Relaxed structures from a DFT study of gaseous Pt(CO)3(SMe2); name: tricarbonyl(dimethyl sulfide)platinum

They can include metastable forms and fragments. An ion may have rearranged or come apart. Learned potentials proposed many of the starting structures.

The neutral form of Pt(CO)3(SMe2) (5 C, 6 H, 3 O, 1 Pt and 1 S atoms, singlet), relaxed in ωB97X-D3(BJ):
16
pbc="F F F"
Pt -1.517 0.255 -0.357
C -1.416 -0.84 -1.957
O -1.38 -1.467 -2.912
C -1.194 2.15 -0.636
O -1.024 3.265 -0.822
C -3.04 -0.153 0.799
O -3.964 -0.375 1.431
C 1.414 -1.56 -0.069
S 0.459 -0.49 1.009
C 1.562 0.925 1.076
H 1.598 -1.068 -1.035
H 0.816 -2.466 -0.236
H 2.366 -1.834 0.409
H 2.513 0.645 1.554
H 1.742 1.32 0.066
H 1.064 1.694 1.68

The cation of Pt(CO)3(SMe2) (5 C, 6 H, 3 O, 1 Pt and 1 S atoms, charge +1, doublet), relaxed in ωB97X-D3(BJ):
16
pbc="F F F"
Pt -1.41 0.171 -0.429
C -2.014 -1.594 -1.166
O -2.397 -2.612 -1.463
C -0.479 1.914 -0.571
O 0.033 2.92 -0.509
C -3.243 0.93 -0.215
O -4.275 1.383 -0.224
C 1.812 -0.856 -0.751
S 0.533 -0.926 0.505
C 1.211 0.16 1.761
H 1.999 0.178 -1.07
H 1.47 -1.455 -1.606
H 2.727 -1.303 -0.338
H 2.119 -0.31 2.165
H 1.451 1.15 1.35
H 0.463 0.25 2.559

The anion of Pt(CO)3(SMe2) (5 C, 6 H, 3 O, 1 Pt and 1 S atoms, charge -1, doublet), relaxed in ωB97X-D3(BJ):
16
pbc="F F F"
Pt -1.666 0.629 -1.299
C -0.578 -0.448 -2.432
O 0.111 -1.123 -3.084
C -1.032 2.329 -0.719
O -0.617 3.344 -0.328
C -3.359 -0.017 -0.699
O -4.381 -0.419 -0.316
C 1.374 -1.688 0.353
S 1.86 -0.945 1.918
C 1.212 0.713 1.661
H 0.291 -1.586 0.194
H 1.646 -2.753 0.393
H 1.896 -1.214 -0.491
H 1.728 1.217 0.83
H 0.137 0.679 1.432
H 1.378 1.282 2.587
